First-principles data

| compound | space group | method | remark | formation energy [eV/atom] |
|---|---|---|---|---|
| BeCd3S2Se2 | R3m | optB86b-vdW | - | -0.65 |
| Bi2In4PSb | I-4 | DFT (r2SCAN) | - | -0.17 |
| CsYCdCl6 | P312 | DFT (LDA) | - | -2.05 |
| As3La4Pt4Sb | Imm2 | r²SCAN-L | doubtful: it includes the strain energy of another functional's geometry | -1.35 |
| AuGa2La | R-3m | DFT (LDA) | doubtful: it includes the strain energy of another functional's geometry | -0.66 |
| Al4As3BSb2 | R3m | DFT (PBEsol) | - | -0.02 |
| KNaAu2S2 | Amm2 | DFT (PBEsol) | - | -0.66 |
| AlInSe3 | Cc | hybrid DFT (HSE06) | - | -0.82 |
| Al5As3GaSb3 | P3m1 | hybrid DFT (HSE06) | doubtful: it includes the strain energy of another functional's geometry | -0.39 |
| AgLu2Pd | P4/mmm | DFT (r2SCAN) | - | -0.64 |
| BiO2SY | P3m1 | DFT (r2SCAN) | - | -2.28 |
| alpha-Ga4GeO8 | - | DFT (LDA) | doubtful: it includes the strain energy of another functional's geometry | -2.10 |